First-principles data

crystal  case  theory  remark  result
reaction Ni(CH3CH(CH2)NC(CH3)NCH(CH3)CH3)(iPr-amd)* → Ni(iPr-amd)* + CH3CH(CH2)NC(CH3)NCH(CH3)CH3* on Ni/Si-terminated NiSi(010) (axes b < a < c)  iPr-amd: N,N'-diisopropylacetamidinate  RPBE//rev-vdW-DF2  the surface itself rearranges; may include a sideways shift of the top layer, which this method favours; no saddle, as the path falls straight to the products  proposed-path barrier height above the adsorbed initial state 0.12 eV
amorphous InGaZnO_x (In/Ga/Zn molar ratio 3/1/1)  In atom (bonded to 5 O at 2.09 to 2.17 Å) (the lower in coupling of 2 such), no defects, quench #8  r2SCAN with semicore states  such values missed their lab check, which had only other elements; a learned potential made the glass  quadrupole coupling constant C_Q of ¹¹⁵In 160 MHz